Calculated properties

compound, space group, theory, result
AlCoO6Sc2, R3, HSE06, calculated smallest valence-to-conduction band gap at the same k-point 4.299 eV
AlCo5Ni6, Immm, GGA-PBEsol, volume per atom 10.6 A^3/atom